Calculated properties

crystal; case; method; remark; result
amorphous Ta2O5 with 4.7 OH/nm²; "HfCl4 adsorbed on a full inhibitor layer of (dimethylamino)trimethylsilane (bound by SiMe3(NMe2) + H* → SiC3H9* + C2H7N; 3.9 per nm²), less one molecule per cell,, cell footprint 1.27 nm², gas pressure set to 10 Pa"; transition-state theory on ωB97M-V//r²SCAN+rVV10; "not checked against measurements; one patch of a glass that a learned potential made; the slab has a lower form; with estimated vibrations"; log10(equilibrium coverage) of the molecularly adsorbed species at 250 °C, as a fraction of sites and with reactions neglected -4.2
bare W(110); "tetrakis(dimethylamido)hafnium adsorbed on a full inhibitor layer of thiophene (bound by thiophene → C4H4S*; 2.7 per nm²), less one molecule per cell,, 1.48 nm² cell, gas at 10 Pa"; transition-state theory on r²SCAN+rVV10; "not checked against measurements; with estimated vibrations"; log10(equilibrium coverage) of the molecularly adsorbed species at 250 °C, as a fraction of sites and with reactions neglected -5.2
amorphous SiO2 with 4.1 OH/nm²; "dicarbonyl(cyclopentadienyl)(ethyl)ruthenium adsorbed on a full inhibitor layer of (dimethylamino)trimethylsilane (bound by SiMe3(NMe2) + H* → SiC3H9* + C2H7N; 2.8 per nm²), cell footprint 1.45 nm², gas pressure set to 10 Pa"; transition-state theory on ωB97M-V//r²SCAN+rVV10; "not checked against measurements; one patch of a glass that a learned potential made; the slab has a lower form; with estimated vibrations"; log10(equilibrium coverage) of the molecularly adsorbed species at 250 °C, as a fraction of sites and with reactions neglected -8.0
non-crystalline Si3N4 with 4.3 surface NH2 and 4.3 surface NH per square nanometer; "HfCl4 adsorbed on a full inhibitor layer of butanal (bound by butanal → C4H8O*; 0.9 per nm²), cell footprint 1.16 nm², gas pressure set to 10 Pa"; transition-state theory on ωB97M-V//r²SCAN+rVV10; "not checked against measurements; one patch of a glass that a learned potential made; the slab has a lower form; with estimated vibrations"; log10(equilibrium coverage) of the molecularly adsorbed species at 250 °C, as a fraction of sites and with reactions neglected 0.0
Si(100)-(2×1):H with one H per dimer atom; dichlorobis(cyclopentadienyl)hafnium adsorbed, cell footprint 1.18 nm², gas pressure set to 10 Pa; transition-state theory on rev-vdW-DF2//r²SCAN+rVV10; not checked against measurements; log10(equilibrium coverage) of the molecularly adsorbed species at 250 °C, as a fraction of sites and with reactions neglected -9.3
monoclinic ZrO2(-111), hydroxylated (4.5 bridging OH per nm²); trimethoxy(propyl)silane adsorbed, cell footprint 1.33 nm², gas pressure set to 10 Pa; transition-state theory on rev-vdW-DF2//r²SCAN+rVV10; "not checked against measurements; includes a rearrangement of the surface"; log10(equilibrium coverage) of the molecularly adsorbed species at 250 °C, as a fraction of sites and with reactions neglected -2.6
amorphous MoO3 with 4.1 OH per nm² (a model of molybdenum's native oxide); HfI4 adsorbed, 1.46 nm² cell, gas at 10 Pa; transition-state theory on r²SCAN+rVV10; "not checked against measurements; includes a rearrangement of the surface; one patch of a glass that a learned potential made"; log10(equilibrium coverage) of the molecularly adsorbed species at 250 °C, as a fraction of sites and with reactions neglected -0.3
clean Mo(110) surface; "Mo(CO)6 adsorbed on a full inhibitor layer of hexafluoroacetylacetone (enol) (bound by Hhfac → C5HO2F6* + ½ H2; 2.6 per nm²), less one molecule per cell,, cell footprint 1.54 nm², gas pressure set to 10 Pa"; transition-state theory on r²SCAN+rVV10; "not checked against measurements; with estimated vibrations"; log10(equilibrium coverage) of the molecularly adsorbed species at 250 °C, as a fraction of sites and with reactions neglected -4.7
clean (100)-oriented TiN surface; "tricarbonyl(trimethylenemethane)ruthenium adsorbed on a full inhibitor layer of pyrrole (bound by pyrrole → C4H4N* + ½ H2; 3.9 per nm²), less one molecule per cell,, cell footprint 1.78 nm², gas pressure set to 10 Pa"; transition-state theory on r²SCAN+rVV10; "not checked against measurements; the inhibitors move aside, over an unknown barrier; with estimated vibrations"; log10(equilibrium coverage) of the molecularly adsorbed species at 250 °C, as a fraction of sites and with reactions neglected -2.2
native copper oxide modeled as Cu2O(100) with 5.6 bridging OH nm⁻²; (benzene)(1,3-cyclohexadiene)ruthenium adsorbed, cell footprint 1.43 nm², gas pressure set to 10 Pa; transition-state theory on r²SCAN+rVV10; not checked against measurements; log10(equilibrium coverage) of the molecularly adsorbed species at 250 °C, as a fraction of sites and with reactions neglected -4.8
amorphous Al2O3 with 7.2 OH/nm²; "trimethylaluminium adsorbed on a full inhibitor layer of (dimethylamino)trimethylsilane (bound by SiMe3(NMe2) + H* → SiC3H9* + C2H7N; 2.7 per nm²), less one molecule per cell,, cell footprint 1.11 nm², gas pressure set to 10 Pa"; transition-state theory on r²SCAN+rVV10; "not checked against measurements; one patch of a glass that a learned potential made; the slab has a lower form; with estimated vibrations"; log10(equilibrium coverage) of the molecularly adsorbed species at 250 °C, as a fraction of sites and with reactions neglected 0.0
clean Cu(111) surface; "HfCl4 adsorbed on a full inhibitor layer of 3-hexyne (bound by hexyne → C6H9* + ½ H2; 2.7 per nm²), less one molecule per cell,, cell footprint 1.48 nm², gas pressure set to 10 Pa"; transition-state theory on r²SCAN+rVV10; "not checked against measurements; with estimated vibrations"; log10(equilibrium coverage) of the molecularly adsorbed species at 250 °C, as a fraction of sites and with reactions neglected 0.0
clean Ru(0001) surface; "tetrakis(dimethylamido)hafnium adsorbed on a full inhibitor layer of HCOOH (bound by HCOOH → CHO2* + ½ H2; 7.6 per nm²), cell footprint 1.57 nm², gas pressure set to 10 Pa"; transition-state theory on r²SCAN+rVV10; "not checked against measurements; with estimated vibrations"; log10(equilibrium coverage) of the molecularly adsorbed species at 250 °C, as a fraction of sites and with reactions neglected -6.6
AlN(0001) with 75% of the surface Al atoms bearing NH2 and 25% bearing NH3; MoO2Br2 adsorbed, cell footprint 1.00 nm², gas pressure set to 10 Pa; transition-state theory on optB88-vdW//r²SCAN+rVV10; "not checked against measurements; includes a surface proton's move; the polar slab has an unscreened field"; log10(equilibrium coverage) of the molecularly adsorbed species at 250 °C, as a fraction of sites and with reactions neglected -9.3
amorphous HfO2 with 6.7 OH/nm²; "(cyclopentadienyl)tris(dimethylamido)hafnium adsorbed on a full inhibitor layer of butylamine (bound by BuNH2 + OH* → C4H10N* + H2O; 4.2 per nm²), cell footprint 1.19 nm², gas pressure set to 10 Pa"; transition-state theory on optB88-vdW//r²SCAN+rVV10; "not checked against measurements; one patch of a glass that a learned potential made; with estimated vibrations"; log10(equilibrium coverage) of the molecularly adsorbed species at 250 °C, as a fraction of sites and with reactions neglected -5.3
amorphous TiO2 with 4.1 OH per nm²; bis(ethylcyclopentadienyl)ruthenium adsorbed, 1.46 nm² cell, gas at 10 Pa; transition-state theory on HSE06-D3(BJ)//r²SCAN+rVV10; "not checked against measurements; one patch of a glass that a learned potential made"; log10(equilibrium coverage) of the molecularly adsorbed species at 250 °C, as a fraction of sites and with reactions neglected -0.5
clean Ir(111) surface; MoOCl4 adsorbed, cell footprint 1.02 nm², gas pressure set to 10 Pa; transition-state theory on optB88-vdW//r²SCAN+rVV10; "not checked against measurements; a lower, reacted state exists; the adsorbed molecule has a nearly broken bond"; log10(equilibrium coverage) of the molecularly adsorbed species at 250 °C, as a fraction of sites and with reactions neglected 0.0
amorphous WO3 with 4.1 OH/nm² (model of the native oxide on W); "MoCl5 adsorbed on a full inhibitor layer of butanethiol (bound by BuSH + OH* → C4H9S* + H2O; 4.1 per nm²), cell footprint 1.46 nm², gas pressure set to 10 Pa"; transition-state theory on rev-vdW-DF2//r²SCAN+rVV10; "not checked against measurements; one patch of a glass that a learned potential made; with estimated vibrations"; log10(equilibrium coverage) of the molecularly adsorbed species at 400 °C, as a fraction of sites and with reactions neglected -9.4
clean Co(0001) surface; "HfCl4 adsorbed on a full inhibitor layer of (dimethylamino)trimethylsilane (bound by SiMe3(NMe2) → SiC5H14N* + ½ H2; 2.0 per nm²), less one molecule per cell,, cell footprint 1.47 nm², gas pressure set to 10 Pa"; transition-state theory on rev-vdW-DF2//r²SCAN+rVV10; "not checked against measurements; with estimated vibrations"; log10(equilibrium coverage) of the molecularly adsorbed species at 250 °C, as a fraction of sites and with reactions neglected 0.0
clean Pt(111) surface; "MoCl5 adsorbed on a full inhibitor layer of (dimethylamino)trimethylsilane (bound by SiMe3(NMe2) → SiC5H14N* + ½ H2; 1.8 per nm²), less one molecule per cell,, cell footprint 1.67 nm², gas pressure set to 10 Pa"; transition-state theory on rev-vdW-DF2//r²SCAN+rVV10; "not checked against measurements; its electronic state is in doubt; with estimated vibrations"; log10(equilibrium coverage) of the molecularly adsorbed species at 400 °C, as a fraction of sites and with reactions neglected 0.0